K2Cd3SnP4 (potassium cadmium tin phosphide) [P1]; r2SCAN+rVV10; theoretical HOMO-LUMO gap 0.000 eV
Pd2SeS3 [Pc], neutral Pd vacancy (V(Pd)) (site 2 of 2), 24 atoms/cell; rVV10; theoretical HOMO-LUMO gap 0.000 eV